Simulation summary

Formula  System  Theory  Remark  Result
Pt(MeCp)Me3 adsorbed on hydroxylated monoclinic HfO2(-111), with 2.3 terminal OH, 2.3 bridging OH and 2.3 H2O per nm²  coverage 0.76 × 10¹⁴ cm⁻², molecular state  r2SCAN+rVV10  -  d_min(C_ads-Hf_surf) 3.03 Å; largest Pt-C bond length change upon adsorption 0.041 Å
CH2CH adsorbed on the Hf/N-terminated HfN(100) surface  -  rev-vdW-DF2  the program warned about an electronic state  d_min(C–Hf), adsorbate C to surface Hf 2.34 Å; longest C–H bond in the adsorbed species 1.11 Å; internal C-C bond length of the adsorbate 1.37 Å